According to DFT (r2SCAN), Ba2F8Ru [C2/m, no. 12] has a largest local spin moment inside an integration sphere of 1.14 Bohr magnetons. According to r2SCAN+rVV10, KCmSiS4 [P21] has a number of 3p electrons per sulfur atom in filled states of 4.7 and an occupied S 3p band center relative to the valence band maximum of -1.90 eV.